{"compound": "Al2BiSe5", "space_group": "R-3m, #166", "method": "r2SCAN+rVV10", "E_f [eV atom⁻¹]": -0.57}
{"compound": "LaBN2", "space_group": "P-1, #2", "method": "an optimally tuned hybrid (PBE-based)", "tuned percentage of short-range HF exchange [%]": 18.3, "spread of the Wannier function used for tuning [Å²]": 2.65}
{"compound": "Fe4S3", "space_group": "R3c, #161", "method": "r2SCAN+rVV10", "E_f [eV atom⁻¹]": -0.39}
{"compound": "Ti3GaO6", "space_group": "Pmn21, #31", "method": "r2SCAN+U", "E_f [eV atom⁻¹]": -2.94}
{"compound": "Zr3As2Se4", "space_group": "Immm, #71", "method": "r2SCAN+D4", "atomic volume [Å³/atom]": 20.9}
{"compound": "TaPdBO6", "space_group": "P42/m, #84", "method": "r2SCAN", "magnetization M [Bohr magnetons per atom]": 0.00}
{"compound": "NiMg3O4", "space_group": "Pm-3m, #221", "method": "r2SCAN", "G [GPa]": 130, "Young's modulus E [GPa]": 314}
{"compound": "NiGe2O5", "space_group": "P21/c, #14", "method": "r2SCAN+U", "computed E_gap [eV]": 2.59}
{"compound": "orthorhombic SiS2", "space_group": "Ibam", "method": "r2SCAN", "magnetization M [Bohr magnetons per atom]": 0.00}
{"compound": "AgCsI2", "space_group": "I4/mcm, #140", "method": "r2SCAN", "G [GPa]": 7, "Young's modulus E [GPa]": 19}
{"compound": "V2NiH6", "space_group": "I4/mmm", "method": "a learned potential, on a structure that the potential relaxed and DFT didn't", "equilibrium volume V_0 from ML force field relaxation only (no DFT relaxation) [Å³/atom]": 6.03, "MLIP formation energy (MLIP-relaxed structure, no DFT relaxation) [eV atom⁻¹]": -0.068, "MLIP energy above competing phases (MLIP-relaxed structure, no DFT relaxation) [meV per atom]": 91}
{"compound": "Cr3SiTe3", "space_group": "R-3m, #166", "method": "r2SCAN", "G [GPa]": 33, "Young's modulus E [GPa]": 80}
{"compound": "Al6In5ScO18", "space_group": "Pmc21, #26", "method": "HSE06", "computed E_gap [eV]": 4.42}
{"compound": "WAlAuO6", "space_group": "P21/c, #14", "method": "r2SCAN", "atomic volume [Å³/atom]": 11.9}
{"compound": "TiTaO4", "space_group": "I41/a", "method": "r2SCAN+U", "E_f [eV atom⁻¹]": -3.23}
{"compound": "SnAlIr2Hf2MgLi (11-20) surface", "space_group": "R3m, #160", "method": "r2SCAN", "surface formation energy [J/m2]": 1.74}
{"compound": "InFeO2F2", "space_group": "I41md, #109", "method": "r2SCAN", "maximum altermagnetic splitting ΔE_max [eV]": 0.29, "average altermagnetic spin splitting [eV]": 0.072, "energy of the lowest non-altermagnetic order relative to the lowest altermagnetic order [meV per magnetic atom]": 50.4}
{"compound": "Ga2ZnSiN4", "space_group": "Pna21, #33", "method": "r2SCAN", "magnetization M [Bohr magnetons per atom]": 0.00}
{"compound": "HfN", "space_group": "R-3m, #166", "method": "PBEsol", "ρ [g/cm³]": 14.00, "E_hull (compound itself excluded from the hull) [meV per atom]": 26, "electronic DOS g(E_F) [per eV per atom]": 0.31, "experimental value": "HfN (cubic, Fm-3m): density = 13.94 g/cm³ (theoretical (X-ray) density)"}
{"compound": "SnCd3P2S2", "space_group": "Pmc21, #26", "method": "r2SCAN+rVV10", "magnetization M [Bohr magnetons per atom]": 0.00}
{"compound": "Mn7Mo2Ti4", "space_group": "R-3m, #166", "method": "PBEsol", "atomic volume [Å³/atom]": 12.8}
{"compound": "Ti2MoFe6", "space_group": "I41/amd", "system": "(103) surface", "method": "r2SCAN", "surface formation energy [J/m2]": 2.68}
{"compound": "CrFe2BiO6 (0001) surface", "space_group": "R3, #146", "method": "r2SCAN+U", "surface formation energy [J/m2]": 0.61}
{"compound": "V9Fe10O30", "space_group": "P1, #1", "method": "r2SCAN+U", "atomic volume [Å³/atom]": 10.3}
{"compound": "NbFeO2F4", "space_group": "P21, #4", "method": "r2SCAN+U+rVV10", "ρ [g/cm³]": 4.03, "E_hull (compound itself excluded from the hull) [meV per atom]": 17}
{"compound": "Nb4RuBa3LiO15", "space_group": "Cm, #8", "method": "r2SCAN", "ρ [g/cm³]": 5.92, "E_hull (compound itself excluded from the hull) [meV per atom]": 48, "atomization energy per atom [eV atom⁻¹]": 6.27}
{"compound": "PtCeBa2O6", "space_group": "Fm-3m, #225", "method": "HSE06", "magnetization M [Bohr magnetons per atom]": 0.00}
{"compound": "Bi4Cd2Mg3Ca", "space_group": "C2/m, #12", "method": "r2SCAN+rVV10", "E_f [eV atom⁻¹]": -0.36}
{"compound": "MoZn2SrN4", "space_group": "I-42m, #121", "method": "r2SCAN", "ρ [g/cm³]": 5.72, "E_hull (compound itself excluded from the hull) [meV per atom]": 41, "atomization energy per atom [eV atom⁻¹]": 4.26}
{"compound": "CoY2Se2F4", "space_group": "Cm, #8", "method": "r2SCAN+rVV10", "E_f [eV atom⁻¹]": -3.12}
{"compound": "AgSbTeO6", "space_group": "P-31c, #163", "method": "r2SCANh", "computed lowest direct bandgap [eV]": 1.73, "computed E_g (with SOC) [eV]": 1.69, "ρ [g/cm³]": 6.08, "E_hull (compound itself excluded from the hull) [meV per atom]": -18}
{"compound": "WNF", "space_group": "Pbam", "method": "r2SCAN", "E_f [eV atom⁻¹]": -1.12}